First-principles data

trigonal ordered Zr0.5Ti1.5BS (space group P3m1) | HSE06 | E_f -1.24 eV per atom
rhombohedral Zr2GaC (space group R-3m) | PBEsol | E_f -0.80 eV per atom
tetragonal SrAl2Te4 (space group P4/nbm) | PBEsol | E_f -0.82 eV per atom
orthorhombic Cs2HgI (space group Cmcm) | LDA (remark: doubtful: it includes the strain energy of another functional's geometry) | E_f -0.97 eV per atom